- zinc-blende GaP (space group F-43m), neutral point defect V(Ga), 32-atom simulation cell: PBEsol mean outward shift of the defect site's first shell of neighbours -0.149 Å, largest shift of a host atom 0.149 Å
- ordered CdSe0.4Te0.6 (space group Cm), neutral point defect V(Cd) (site 1 of 5), 30-atom simulation cell: PBE mean outward shift of the defect site's first shell of neighbours -0.128 Å, largest shift of a host atom 0.258 Å
- H2LiN (space group C2), neutral point defect V(Li) (4-fold site), 32-atom simulation cell: PBE mean outward shift of the defect site's first shell of neighbours 0.138 Å, largest shift of a host atom 0.483 Å
- ordered Ga0.8Al0.2As (space group Cm), neutral point defect V(As) (site 4 of 5), 30-atom simulation cell: PBEsol mean outward shift of the defect site's first shell of neighbours -0.273 Å, largest shift of a host atom 0.622 Å
- wurtzite InN (space group P63mc), neutral N vacancy, 36-atom cell: PBE mean outward shift of the defect site's first shell of neighbours -0.038 Å, largest shift of a host atom 0.043 Å
- Ge4Si3 (space group R3m), neutral point defect V(Si) (site 2 of 6), 42-atom simulation cell: PBEsol mean outward shift of the defect site's first shell of neighbours -0.354 Å, largest shift of a host atom 0.399 Å
- ordered Ga0.5Al0.5P (space group Cm), neutral point defect V(P) (site 2 of 6), 36-atom simulation cell: r2SCAN mean outward shift of the defect site's first shell of neighbours -0.128 Å, largest shift of a host atom 0.315 Å
- Co3Ni3P4 (space group Pmm2), neutral point defect P(Co) (site 2 of 2), 30-atom simulation cell: PBE mean outward shift of the defect site's first shell of neighbours -0.013 Å, largest shift of a host atom 0.303 Å
- beta-N4Si3, neutral point defect V(N) (site 2 of 2), 28-atom simulation cell: PBE mean outward shift of the defect site's first shell of neighbours -0.080 Å, largest shift of a host atom 0.082 Å
- Cl2H4MgO2 (space group C2/m), neutral point defect V(O), 36-atom simulation cell: PBE mean outward shift of the defect site's first shell of neighbours -0.635 Å, largest shift of a host atom 0.656 Å
- CdI2-type PtSe2, neutral point defect V(Pt), 27-atom simulation cell: PBE+D3(BJ) mean outward shift of the defect site's first shell of neighbours 0.094 Å, largest shift of a host atom 0.321 Å
- ordered W0.75Mo0.25S2 (space group Imm2), neutral point defect V(S) (site 3 of 4), 24-atom simulation cell: PBE+D3(BJ) mean outward shift of the defect site's first shell of neighbours -0.044 Å, largest shift of a host atom 0.052 Å
- AlSe4V (space group I-4), neutral point defect Va(Se), 30-atom simulation cell: PBEsol mean outward shift of the defect site's first shell of neighbours -0.313 Å, largest shift of a host atom 0.704 Å
- Pb2ZrTiO6 (space group P4mm), neutral Pb vacancy (site 2 of 2), 30-atom cell: PBEsol mean outward shift of the defect site's first shell of neighbours 0.090 Å, largest shift of a host atom 0.375 Å
- BGaInP3 (space group P3m1), neutral point defect V(B), 24-atom simulation cell: PBEsol mean outward shift of the defect site's first shell of neighbours -0.587 Å, largest shift of a host atom 0.587 Å
- PtNiSi2 (space group P4mm), neutral Si vacancy (next to 4 Ni, 2 Pt and 4 Si), 32-atom cell: PBEsol mean outward shift of the defect site's first shell of neighbours -0.002 Å, largest shift of a host atom 0.113 Å
- CoOS (space group P3m1), neutral point defect V(S), 27-atom simulation cell: rev-vdW-DF2 mean outward shift of the defect site's first shell of neighbours 0.120 Å, largest shift of a host atom 0.141 Å
- ordered Hf0.5Zr0.5TiN (space group Cmmm), neutral point defect V(Hf), 24-atom simulation cell: r2SCAN mean outward shift of the defect site's first shell of neighbours 0.057 Å, largest shift of a host atom 0.102 Å
- AlAs2LiO7 (space group C2), neutral point defect V(O) (next to 1 Al, 1 As and 1 Li), 33-atom simulation cell: PBE mean outward shift of the defect site's first shell of neighbours 0.154 Å, largest shift of a host atom 0.720 Å
- Ge2Sn (space group P-3m1), neutral Ge vacancy (next to 3 Ge and 1 Sn), 24-atom cell: PBE mean outward shift of the defect site's first shell of neighbours -0.558 Å, largest shift of a host atom 2.026 Å
- ordered MoSe0.5Te1.5 (space group P3m1), neutral point defect V(Te) (site 2 of 3), 24-atom simulation cell: rVV10 mean outward shift of the defect site's first shell of neighbours -0.049 Å, largest shift of a host atom 0.064 Å
- CdZn2Se3 (space group P63mc), neutral Zn vacancy (site 2 of 2), 48-atom cell: PBEsol mean outward shift of the defect site's first shell of neighbours -0.093 Å, largest shift of a host atom 0.221 Å
- rock-salt CaS, neutral point defect V(S), 32-atom simulation cell: PBEsol mean outward shift of the defect site's first shell of neighbours -0.006 Å, largest shift of a host atom 0.006 Å
- AuBiCuSn (space group P3m1), neutral point defect V(Cu), 36-atom simulation cell: PBE mean outward shift of the defect site's first shell of neighbours -0.054 Å, largest shift of a host atom 0.165 Å
- ordered CuIn0.75Ga0.25O2 (space group P-3m1), neutral point defect V(Cu) (site 2 of 2), 48-atom simulation cell: PBEsol mean outward shift of the defect site's first shell of neighbours 0.088 Å, largest shift of a host atom 0.125 Å
- CaGa2GeTe (space group P63mc), neutral point defect Ga(Te), 30-atom simulation cell: PBE mean outward shift of the defect site's first shell of neighbours -0.363 Å, largest shift of a host atom 0.363 Å
- ordered InGa0.5Al0.5O3 (space group P-6m2), neutral point defect V(O) (next to 3 Ga), 30-atom simulation cell: PBEsol mean outward shift of the defect site's first shell of neighbours -0.102 Å, largest shift of a host atom 0.103 Å
- ordered In0.5Al0.25Ga0.25As0.75Sb0.25 (space group Pm), neutral point defect V(Sb), 32-atom simulation cell: r2SCAN mean outward shift of the defect site's first shell of neighbours -0.214 Å, largest shift of a host atom 0.644 Å
- O8Re2TaV (space group Cmmm), neutral point defect Va(Re), 24-atom simulation cell: PBE mean outward shift of the defect site's first shell of neighbours 0.154 Å, largest shift of a host atom 0.274 Å
- NbRu2Ti (space group Fm-3m), neutral point defect Ti(Ru), 32-atom simulation cell: PBEsol mean outward shift of the defect site's first shell of neighbours -0.011 Å, largest shift of a host atom 0.026 Å
- ordered In0.5Ga0.5Se0.5Te0.5 (space group P3m1), neutral point defect V(Te) (next to 3 Ga), 32-atom simulation cell: PBE+D3(BJ) mean outward shift of the defect site's first shell of neighbours -0.243 Å, largest shift of a host atom 0.250 Å
- ordered Sn0.1Ge0.9 (space group Cm), neutral point defect V(Ge) (site 8 of 9), 30-atom simulation cell: r2SCAN mean outward shift of the defect site's first shell of neighbours -0.252 Å, largest shift of a host atom 0.321 Å